DFT results

SrTlMnO$_4$ (space group P2$_1$2$_1$2$_1$, no. 19)
functional: PBE+U
E$_{form}$: -1.98 eV per atom

Sr$_2$SbNbTe$_6$ (space group P-3m1, no. 164)
functional: DFT (PBEsol)
E$_{form}$: -0.55 eV per atom

TiMoCo2Si2 (space group Pmc21)
functional: DFT (PBEsol)
E$_{form}$: -0.75 eV per atom

PbCd3S4 (space group R3m)
functional: DFT (PBE)
remark: doubtful: it includes the strain energy of another functional's geometry
E$_{form}$: -0.58 eV per atom

GeCu$_2$O$_4$ (space group I-42m, no. 121)
functional: DFT (PBE)
E$_{form}$: -0.89 eV per atom

MoW$_2$GeSi$_5$ (space group Cm, no. 8)
functional: PET-OMat-S (machine-learned potential)
E$_{form}$: -0.30 eV per atom

NbNi$_4$ (space group I4/m, no. 87)
functional: DFT (PBEsol)
E$_{form}$: -0.23 eV per atom

ErNi9Ge2 (space group I41/amd)
functional: DFT (PBE)
E$_{form}$: -0.34 eV per atom

PtCu$_2$ (space group I4/mmm, no. 139)
functional: MACE-MPA-0 (machine-learned potential)
remark: doubtful: it relaxed to a cell whose proportions differ from the given one's by over 8%
E$_{form}$: -0.11 eV per atom

Pb$_3$SnS$_2$Te$_2$ (space group P4/mmm, no. 123)
functional: r2SCAN meta-GGA
E$_{form}$: -0.43 eV per atom

In$_4$AlP$_4$As (space group Cm, no. 8)
functional: PBEsol+D3
E$_{form}$: -0.26 eV per atom

InGa2AlAs4 (space group R3m)
functional: PBE+D3(BJ)
remark: doubtful: it includes the strain energy of another functional's geometry
E$_{form}$: -0.27 eV per atom

WTe$_2$, nanosheet
functional: DFT (PBEsol)
E$_{form}$: -0.10 eV per atom

La$_2$AgCuSb$_4$ (space group P-4m2, no. 115)
functional: DFT (PBE)
E$_{form}$: -0.73 eV per atom

HfSnS$_4$ (space group R-3m, no. 166)
functional: DFT (PBEsol)
E$_{form}$: -0.71 eV per atom

InNa2AgO2 (space group I4mm)
functional: r2SCAN+D4
E$_{form}$: -0.93 eV per atom